Computed values

Compound  Space group  System  Method  Remark  Log10 of the vacancies per host atom needed to trap half of the B (100 °C)  Log10 of the vacancies per host atom needed to trap half of the B (400 °C)  Log10 of the vacancies per host atom needed to trap half of the B (800 °C)
cubic ruthenium monosilicide (RuSi)  Pm-3m  B at a vacancy trap on the Ru sublattice  r2SCAN+rVV10 on rescaled r2SCAN geometries  not checked against measurements  -11.1  -6.7  -4.7
cubic OsAl  Pm-3m  B at a vacancy trap on the Al sublattice  RPBE on rescaled r2SCAN geometries  not checked against measurements; the lone vacancy reconstructs, with one Os atom moved from its own site to a site of Al  -25.9  -14.5  -9.2
cubic wolfram (W)  Im-3m  B at a vacancy trap site  PBEsol on rescaled r2SCAN geometries  not checked against measurements  -41.1  -23.3  -15.1
cubic ruthenium monoaluminide (RuAl)  Pm-3m  B at a vacancy trap on the Al sublattice  RPBE on rescaled r2SCAN geometries  not checked against measurements; the lone vacancy reconstructs, with one Ru atom moved from its own site to a site of Al  -32.4  -18.1  -11.5
TiAl  P4/mmm  B trapped at a vacancy of Al  r²SCAN  not checked against measurements; run without spin, though r2SCAN would give the crystal moments  -20.8  -12.4  -8.5
hexagonal tantalum(III) nitride (TaN)  P-6m2  B at a vacancy trap on the N sublattice  PBEsol on rescaled r2SCAN geometries  not checked against measurements  -95.4  -53.0  -33.3
NiAl  Pm-3m  B trapped at a vacancy of Ni  r²SCAN  not checked against measurements  -19.1  -11.0  -7.2
orthorhombic titanium monosilicide (TiSi)  Pnma  B at a vacancy trap on the Ti sublattice  r²SCAN  not checked against measurements  -15.8  -9.0  -5.8
cubic iridium (Ir)  Fm-3m  B at a vacancy trap site  r2SCAN+rVV10 on rescaled r2SCAN geometries  not checked against measurements  -17.4  -10.2  -6.8
NiSi  Pnma  B trapped at a vacancy of Ni  PBEsol on rescaled r2SCAN geometries  not checked against measurements  -13.3  -7.5  -4.7
orthorhombic rhodium monosilicide (RhSi)  Pnma  B at a vacancy trap on the Si sublattice  r2SCAN+rVV10 on rescaled r2SCAN geometries  not checked against measurements  -35.7  -20.2  -12.9
orthorhombic titanium disilicide (TiSi2)  Fddd  B at a vacancy trap on the Ti sublattice  r2SCAN+rVV10 on rescaled r2SCAN geometries  not checked against measurements  -5.2  -3.2  -2.3